First-principles data

Ge interstitial in a-Ru46W28N26, relaxed from the largest voids, site-averaged
functional: PBEsol on r2SCAN geometries
remark: the same calculation in r2SCAN missed its lab check; a learned potential made the glass; other atoms move most in some hops; an estimate, as the glass settled further at some sites; single hops understate the barrier to diffusion
transition-state solution energy for the easiest hop, relative to bulk germanium: 1.19 eV

P interstitial in a-Ta36Si14N50, relaxed from the largest voids, site-averaged
functional: RPBE on r2SCAN geometries
remark: the same calculation in r2SCAN missed its lab check; a learned potential made the glass; the glass settled further at some sites; an estimate, as the glass settled further at some sites; single hops understate the barrier to diffusion
transition-state solution energy for the easiest hop, relative to bulk phosphorus: 1.65 eV

an extra Ta atom in amorphous Pd80Si20, relaxed from the largest voids, mean over sites
functional: PBEsol on r2SCAN geometries
remark: not checked against measurements; a learned potential made the glass; other atoms move most in some hops
transition-state solution energy for the easiest hop, relative to bulk tantalum: 0.61 eV

an extra Ge atom in amorphous Ru72B28, relaxed from the largest voids, mean over sites
functional: PBEsol on r2SCAN geometries
remark: not checked against measurements; a learned potential made the glass; some hops end in hardly any well
transition-state solution energy for the easiest hop, relative to bulk germanium: 2.13 eV

Al interstitial in a-W2N, relaxed from the largest voids, site-averaged
functional: RPBE on r2SCAN geometries
remark: the same calculation in r2SCAN missed its lab check; a learned potential made the glass; other atoms move most in some hops; the glass settled further at some sites; an estimate, as the glass settled further at some sites; single hops understate the barrier to diffusion
transition-state solution energy for the easiest hop, relative to bulk aluminum: 1.71 eV

K interstitial in a-TiN, relaxed from the largest voids, site-averaged
functional: RPBE on r2SCAN geometries
remark: the same calculation in r2SCAN missed its lab check; a learned potential made the glass; the glass settled further at some sites; an estimate, as the glass settled further at some sites; single hops understate the barrier to diffusion
transition-state solution energy for the easiest hop, relative to bulk potassium: 5.23 eV

Sb interstitial in a-Ta36Si14N50, relaxed from the largest voids, site-averaged
functional: PBEsol on r2SCAN geometries
remark: the same calculation in r2SCAN missed its lab check; a learned potential made the glass; the glass settled further at some sites; an estimate, as the glass settled further at some sites; other atoms move most in some hops; single hops understate the barrier to diffusion
transition-state solution energy for the easiest hop, relative to bulk antimony: 3.30 eV

Na interstitial in a-TaN, relaxed from the largest voids, site-averaged
functional: DFT (r2SCAN)
remark: this method missed its lab check; a learned potential made the glass; an estimate, as the glass settled further at some sites; single hops understate the barrier to diffusion
transition-state solution energy for the easiest hop, relative to bulk sodium: 2.75 eV